[hybrid DFT (HSE06)] GaAlSb2 (P-4m2), Ir on Al's site, an ordered alloy: minimum Ir–Sb interatomic distance in charge state +1 = 2.55 Å, Ir displacement from the ideal lattice site, charge state +1 = 0.04 Å, minimum Ir–Sb interatomic distance in charge state 0 = 2.54 Å, Ir displacement from the ideal lattice site, charge state 0 = 0.24 Å, minimum Ir–Sb interatomic distance in charge state -1 = 2.53 Å, Ir displacement from the ideal lattice site, charge state -1 = 0.19 Å